Calculations on RbPd₂Se₃ [P3̄m1, No. 164] with r2SCAN yield an E_f of -0.7 eV per atom.
With r2SCAN, we obtain for octalithium plumbate [R3̄, No. 148] an E_f of -1.8 eV per atom.
Calculations on Ba2Ir3O8 [C2/m] with r2SCAN yield an E_f of -1.6 eV per atom.
Calculations on NiBe₂ [Fddd, No. 70] with r2SCAN yield an E_f of -0.3 eV per atom.
Calculations on Al₂SiSe [I4̄2d, No. 122] with r2SCAN yield an E_f of -0.4 eV per atom.
Calculations on NaLa₅Te₈ [I4̄, No. 82] with r2SCAN yield an E_f of -1.8 eV per atom.
Calculations on orthorhombic cobalt orthovanadate with r2SCAN+U yield an E_f of -1.9 eV per atom.
With r2SCAN+U, we obtain for Sr2Pb2CuFeO6 [Pnc2] an E_f of -1.9 eV per atom.
Calculations on Cu₂Sn [P6₃/mmc, No. 194] with vdW-DF3-opt2 yield an E_f of 0.2 eV per atom.
Calculations on Dy3GaO6 [Cmc21] with r2SCAN0 yield an E_f of -3.5 eV per atom.
With HSE06, we obtain for TiMoN₂ [P6₃/mmc, No. 194] an E_f of -0.9 eV per atom.
With HSE06, we obtain for Cu₃Al₃SiSe₈ [P4̄, No. 81] an E_f of -0.7 eV per atom.
With r2SCAN+rVV10, we obtain for Cs2Hf3Se6 [P21/c] (no spin) an E_f of -1.6 eV per atom.
With r2SCAN, we obtain for Mg₂CdZn₂Se₅ [Imm2, No. 44] an E_f of -1.1 eV per atom.
Calculations on K₃GaP₂ [Ibam, No. 72] with HSE06 yield an E_f of -0.5 eV per atom.
With HSE06, we obtain for BaTa₂O₃(PO₄)₂ [R3̄c, No. 167] an E_f of -2.9 eV per atom.
With r2SCAN, we obtain for MgCoZn [Imma, No. 74] an E_f of -0.1 eV per atom.
Calculations on barium tetratitanate [P4/n, No. 85] with HSE06 yield an E_f of -3.1 eV per atom.
Calculations on HoB [Cmcm, No. 63] with optB86b-vdW yield an E_f of -0.4 eV per atom.
With r2SCAN, we obtain for cubic strontium zirconium oxide [Pm3̄m, No. 221] an E_f of -3.5 eV per atom. Experimentally, SrZrO3 (Pnma) has a formation enthalpy of -422.6 kcal/mol (298 K).
Calculations on cubic perovskite SrNbO₃ with r2SCAN yield an E_f of -3.1 eV per atom.
Calculations on RbGeH [P21/m] with r2SCAN yield an E_f of -0.2 eV per atom.
Calculations on Ta₂Ru₆B [Fm3̄m, No. 225] with r2SCAN yield an E_f of -0.4 eV per atom.
Calculations on BeAl₂SiN₄ [I4̄2m, No. 121] with HSE06 yield an E_f of -1.4 eV per atom.